Simulation summary

Within r2SCAN+D3(BJ), SrZnO2 [P3121] (remark: without LO-TO splitting) is found to have a highest zone-center phonon of 652 cm-1.
Within PBEsol, In3GaAsSb3 [R3m] is found to have a lowest optical phonon at the zone centre (negative if imaginary) of 28.59 cm⁻¹.
Ta4Cu3AgAl4 [P2/m] was studied in r²SCAN, where its volume equals 14.8 Å³/atom.
Within SevenNet-0 (machine-learned potential), BaPd2Pt2Ag [Imm2] is found to have a volume of 19.9 Å³/atom.